Calculated properties

compound	space group	case	theory	remark	substitutional energy [eV]
SnGe11	C2, No. 5	indium dopant on a germanium site (InGe) (site 4 of 6), site fraction 1/22	HSE06	doubtful: it includes the strain energy of another functional's geometry	0.72
Ti2C (dititanium carbide)	I41/amd, No. 141	gallium dopant on a titanium site (GaTi), site fraction 1/16	r²SCAN	-	2.11
Mo2V2S5Se3	Pm	Sb substituting for V (next to 1 S and 5 Se), 1 in 4	LDA	doubtful: it includes the strain energy of another functional's geometry	4.90
Ir2CoNiAl4	P4/mmm, No. 123	silver dopant on a nickel site (AgNi), site fraction 1/4	HSE06	doubtful	1.66
InAl2N2As	Cm, No. 8	phosphorus dopant on a nitrogen site (PN) (site 1 of 4), site fraction 1/12	HSE06	-	0.29
La2Au3GaAl4	C222	Ba substituting for La, 1 in 6	SevenNet-l3i5 (machine-learned potential)	-	1.02
TaCo2	Fd-3m, No. 227	indium dopant on a cobalt site (InCo), site fraction 1/16	TM	doubtful: it includes the strain energy of another functional's geometry	1.45
ordered CaMg0.5Zn0.5Bi2	C2, No. 5	gallium dopant on a zinc site (GaZn), site fraction 1/4	HSE06	-	0.65
Pt3Bi2Se2	I213	P substituting for Se, 1 in 8	PBEsol	-	0.07
ZrPd2Cu	Pmmn, No. 59	tantalum dopant on a zirconium site (TaZr), site fraction 1/8	HSE06	-	1.26
YNiP2	I-4m2, No. 119	tellurium dopant on a phosphorus site (TeP), site fraction 1/18	r²SCAN	-	1.14
Zr3Cr8Al	P3m1, No. 156	hafnium dopant on a zirconium site (HfZr) (next to 12 Cr and 4 Zr), site fraction 1/9	PBEsol	-	-0.20
Hf3N	R-3c, No. 167	zirconium dopant on a hafnium site (ZrHf), site fraction 1/24	OFR2	doubtful: it includes the strain energy of another functional's geometry	0.04
Zr6C5O	C2/m, No. 12	nitrogen dopant on a carbon site (NC) (site 1 of 3), site fraction 1/20	PBEsol	-	-2.06
MoN (molybdenum mononitride)	P63/mmc, No. 194	silver dopant on a molybdenum site (AgMo) (site 2 of 2), site fraction 1/16	BEEF-vdW	-	4.10
ordered In0.75Ga0.25As0.5Sb0.5	Pmm2, No. 25	tin dopant on an antimony site (SnSb), site fraction 1/8	HSE06	doubtful: it includes the strain energy of another functional's geometry	1.18
K3YCl6	R-3, No. 148	iodine dopant on a chlorine site (ICl), site fraction 1/18	SevenNet-l3i5 (machine-learned potential)	-	1.03
kesterite-type CZGeS	-	indium dopant on a germanium site (InGe), site fraction 1/4	PBEsol	-	-0.05
HfZr5P6	C2/m, No. 12	titanium dopant on a zirconium site (TiZr) (site 3 of 3), site fraction 1/15	PBEsol	-	0.68
chalcopyrite-type CuPN2	-	cobalt dopant on a phosphorus site (CoP), site fraction 1/8	r²SCAN	doubtful	2.72
CaMg2Au2	I4/mmm, No. 139	lithium dopant on a magnesium site (LiMg), site fraction 1/10	r²SCAN	-	0.04
Ta2Nb4As3P3	Cm	V substituting for Nb (site 1 of 4), 1 in 12	PBEsol	-	0.54
PtPdGe4	R-3m, No. 166	gold dopant on a platinum site (AuPt), site fraction 1/4	N12	-	1.38
Ga3PAsSb	Pm	Si substituting for Ga (site 6 of 6), 1 in 12	PET-OMAD-S (machine-learned potential)	-	0.77